First-principles data

r²SCAN + SOC predicts that YbAgBi (P63mc) (remark: The undoped crystal's own electrons and holes change the coefficient by 10 μV/K or more up to 10²¹ per cm³ at 300 K, up to 10²¹ at 600 K and up to 10²¹ at 900 K, and the second set's often at heavier doping and lower temperature too. Those values, of which some even have their sign reversed, hang on the overlap, and on giving electrons and holes the same relaxation time. r2SCAN can close a real gap) has an undoped Seebeck coefficient at 300 K of -58 μV/K, an undoped Seebeck coefficient at 600 K of -77 μV/K and an undoped Seebeck coefficient at 900 K of -83 μV/K. r²SCAN + SOC predicts that LaPdAs (P63/mmc) (remark: The undoped crystal's own electrons and holes change the coefficient by 10 μV/K or more up to 10²⁰ per cm³ at 300 K, up to 10²⁰ at 600 K and up to 10²⁰ at 900 K, and the second set's often at heavier doping and lower temperature too. Those values, of which some even have their sign reversed, hang on the overlap, and on giving electrons and holes the same relaxation time. r2SCAN can close a real gap. HSE06 gives these bands no gap) has a Seebeck coefficient S_a of the undoped material at 300 K of -8 μV/K, a Seebeck coefficient S_a of the undoped material at 600 K of 6 μV/K, a Seebeck coefficient S_a of the undoped material at 900 K of 20 μV/K, an intrinsic c-axis thermopower at 300 K of -9 μV/K, an intrinsic c-axis thermopower at 600 K of -62 μV/K and an intrinsic c-axis thermopower at 900 K of -100 μV/K.